Relaxed structures from a DFT study of the reaction AlH3(N(CH3)3)* → AlH3* + N(CH3)3* on Mo(110) precovered with 5.3 Br per nm²

They can include metastable forms and reference structures, such as a clean host or a free molecule. Learned potentials proposed many of the starting structures, and made any amorphous part.

A slab (Br6Mo64), relaxed in rev-vdW-DF2 with the first 32 atoms held:
70
Lattice="10.9074 0 0 -3.6358 10.2836 0 0 0 27.5" pbc="T T F"
Mo 0 0 6
Mo 2.727 0 6
Mo 5.454 0 6
Mo 8.181 0 6
Mo -0.909 2.571 6
Mo 1.818 2.571 6
Mo 4.545 2.571 6
Mo 7.272 2.571 6
Mo -1.818 5.142 6
Mo 0.909 5.142 6
Mo 3.636 5.142 6
Mo 6.363 5.142 6
Mo -2.727 7.713 6
Mo 0 7.713 6
Mo 2.727 7.713 6
Mo 5.454 7.713 6
Mo 0.909 1.285 8.226
Mo 3.636 1.285 8.226
Mo 6.363 1.285 8.226
Mo 9.089 1.285 8.226
Mo 0 3.856 8.226
Mo 2.727 3.856 8.226
Mo 5.454 3.856 8.226
Mo 8.181 3.856 8.226
Mo -0.909 6.427 8.226
Mo 1.818 6.427 8.226
Mo 4.545 6.427 8.226
Mo 7.272 6.427 8.226
Mo -1.818 8.998 8.226
Mo 0.909 8.998 8.226
Mo 3.636 8.998 8.226
Mo 6.363 8.998 8.226
Mo 1.825 2.555 10.438
Mo 7.253 2.584 10.44
Mo -2.696 7.716 10.441
Mo -0.014 7.723 10.445
Mo 5.471 7.712 10.438
Mo -3.63 10.28 10.439
Mo -0.902 10.254 10.441
Mo 5.455 0.003 10.466
Mo 8.171 0.01 10.468
Mo 4.544 2.573 10.471
Mo 9.986 2.576 10.468
Mo 0.907 5.133 10.475
Mo 3.654 5.129 10.539
Mo 6.36 5.142 10.471
Mo 9.087 5.139 10.467
Mo 2.735 7.717 10.475
Mo 1.734 6.487 12.543
Mo 0.905 1.279 12.585
Mo 3.595 1.304 12.553
Mo 9.091 1.285 12.572
Mo 0.112 3.772 12.616
Mo 7.241 6.46 12.553
Mo 3.753 8.921 12.616
Mo -1.874 9.038 12.584
Mo 6.367 9.004 12.585
Mo 6.393 1.26 12.65
Mo 5.593 3.757 12.704
Mo 8.216 3.837 12.651
Mo -0.928 6.412 12.707
Mo 0.918 9.021 12.707
Mo 2.686 3.883 12.769
Mo 4.506 6.456 12.769
Br 4.059 2.625 14.755
Br -1.143 4.551 14.761
Br 6.151 5.577 14.754
Br 2.708 5.8 14.803
Br -0.741 8.236 14.762
Br 2.599 9.845 14.76
